We ran r2SCAN on r2SCAN+rVV10 geometries on a surface O atom (bonded to 3 Zr, and to Ru of the adsorbate; 1.0 Å below the adsorbate-free surface's top heavy atom) beside intact adsorbed RuO4 on hydroxylated (-111) surface of monoclinic ZrO$_{2}$ with 4.5 bridging OH groups per nm² (adsorption density 0.75 nm⁻²) (remark: a bond of the surface opens) and found that its atoms-in-molecules (AIM) charge on O in the ground state is -1.16 e and its O Bader charge (core-hole state, incl. hole charge) is -0.80 e.
When a surface O atom (bonded to H and Si, and to Ru of the adsorbate; 0.3 Å below the adsorbate-free surface's top heavy atom) beside the adsorbed product of the step Ru(chd)(CO)3 → Ru(chd)(CO)2* + CO (chd = 1,3-cyclohexadiene) on α-cristobalite SiO2(101) with 4.9 single silanols per nm² (coverage 0.61 per nm²) is calculated with r2SCAN on r2SCAN+rVV10 geometries (remark: the product may have lower forms), the atoms-in-molecules (AIM) charge on O in the ground state is -1.45 e and the O Bader charge (core-hole state, incl. hole charge) is -0.91 e.
We ran DFT (r2SCAN) on Ag on Hf's site in monoclinic HfO2 (P21/c) (charge -1, atom: O with 1 Ag at 1.96 Å and 2 Hf at 2.03 to 2.16 Å, 2.0 Å from the defect) and found that its QTAIM atomic charge of O in the ground state is -1.11 e and its change in O Bader charge relative to the perfect crystal is 0.18 e.
When a surface O atom (bonded to H, Zn and Ga; 0.5 Å below the adsorbate-free surface's top heavy atom) beside reacted hexafluoroacetylacetone (enol) (split into C5HF6O2 (on Ga) and H (on O)) on amorphous InGaZnO4 with 6.9 OH per nm² (coverage 0.86 per nm²) is calculated with r2SCAN on r2SCAN+rVV10 geometries (remark: one small patch, and a learned potential made the glass; the surface is metastable, as it has a lower form; other products may be lower), the atoms-in-molecules (AIM) charge on O in the ground state is -1.28 e and the O Bader charge (core-hole state, incl. hole charge) is -0.79 e.
We ran r2SCAN on r2SCAN+rVV10 geometries on a surface O atom (bonded to Ir, and to C and Al of the adsorbate; 0.9 Å above the adsorbate-free surface's top heavy atom) beside reacted AlEt3 (split into C4H10Al (on Ir and O) and C2H5 (on O)) on (111) surface of iridium with 25% of its fcc hollows occupied by oxygen in a 2×2 superstructure (adsorption density 0.98 nm⁻²) (remark: other products may be lower) and found that its atoms-in-molecules (AIM) charge on O in the ground state is -1.27 e and its O Bader charge (core-hole state, incl. hole charge) is -0.79 e.
We ran DFT (r2SCAN) on an In$_{Al}$ center in sapphire (Al$_{2}$O$_{3}$) (charge 0, atom: O with 3 Al at 1.82 to 1.97 Å and 1 In at 2.02 Å, 2.0 Å from the defect) and found that its QTAIM atomic charge of O in the ground state is -1.56 e and its change in O Bader charge relative to the perfect crystal is 0.11 e.
We ran r2SCAN on r2SCAN+rVV10 geometries on an O atom (in C5H7CuO2; bonded to C and Cu) of the adsorbed product of the step Cu(acac)2 → Cu(acac)* + acac* on uncovered (0001) face of ruthenium (adsorption density 0.99 nm⁻²) (remark: the product may have lower forms) and found that its atoms-in-molecules (AIM) charge on O in the ground state is -1.20 e, its O Bader charge (core-hole state, incl. hole charge) is -0.75 e and its increase in the adsorbate's Bader electron population with the core hole (an overestimate of the charge transfer) is 0.88.
When an O atom (bonded to 2 H, and to Cu of the surface) of intact adsorbed H2O on uncovered (111) face of copper (adsorption density 1.14 nm⁻²) is calculated with r2SCAN on r2SCAN+rVV10 geometries, the atoms-in-molecules (AIM) charge on O in the ground state is -1.25 e, the O Bader charge (core-hole state, incl. hole charge) is -1.40 e and the increase in the adsorbate's Bader electron population with the core hole (an overestimate of the charge transfer) is 0.53.
When an O atom (in a molecule with no bond to the surface; bonded to H and C; donating an H bond to N) of intact adsorbed HCOOH on amorphous Si3N4 with 4.3 NH2 and 4.3 NH per nm² (coverage 0.86 per nm²) is calculated with r2SCAN on r2SCAN+rVV10 geometries (remark: one small patch, and a learned potential made the glass; the surface is metastable, as it has a lower form), the atoms-in-molecules (AIM) charge on O in the ground state is -1.25 e, the O Bader charge (core-hole state, incl. hole charge) is -0.72 e and the increase in the adsorbate's Bader electron population with the core hole (an overestimate of the charge transfer) is 0.18.
We ran r2SCAN on r2SCAN+rVV10 geometries on a surface O atom (bonded to 3 Mo, and to Mg of the adsorbate; 0.1 Å above the adsorbate-free surface's top heavy atom; one of 2 alike) beside intact adsorbed MgCp2 on Mo(110)-(2×1)-O (θ = 1/2, 3-fold hollow sites) (adsorption density 0.89 nm⁻²) (remark: partly dissociated, with a bond stretched by over 18%) and found that its atoms-in-molecules (AIM) charge on O in the ground state is -1.23 e and its O Bader charge (core-hole state, incl. hole charge) is -0.83 e.